Computed values

1. bare Mo(110), surface Mo atom (bonded to 10 Mo, and to 5 C of the adsorbate; 0.3 Å above the adsorbate-free surface's top heavy atom) beside the adsorbed product of the step C5H5* → C5H4* + H* (earlier: Cp is adsorbed alone), coverage 0.89 per nm²: RPBE ΔSCF on r2SCAN+rVV10 geometries (remark: its lab check passed, but had no case like this; the product may have lower forms) molybdenum 3d5/2 electron binding energy below the Fermi level after calibration against a single experimental peak 228.09 eV, Mo 3d5/2 core-level shift with respect to the substrate line 0.20 eV
2. tetragonal rutile SnO2, substitutional sodium on the tin site, charge -3: r2SCAN meta-GGA distance of the sodium atom from its nominal lattice position 0.00 Å